{"formula": "monoclinic CaSi2O5", "xc": "r²SCAN", "calculated band gap [eV]": 5.84}
{"formula": "Ag16Al8ReB7Se32", "sg": "P-4", "xc": "HSEsol", "net magnetic moment [μB/atom]": 0.00}
{"formula": "cesium palladium oxide Cs2PdO2", "sg": "I4/mmm", "xc": "r2SCAN+rVV10", "density [g/cm³]": 5.04, "energy above competing phases [meV/atom]": 99, "cohesive energy [eV/atom]": 3.38}
{"formula": "CaCdO2", "sg": "Pnma", "case": "La on Ca's site", "xc": "a hydrogen-like model (on r2SCAN's band mass)", "remark": "a hydrogen-like estimate", "defect's deepest level by HSE06, from the nearer band edge [eV]": 0.01, "La's donor level below the conduction-band bottom, by HSE06 [eV]": 0.01}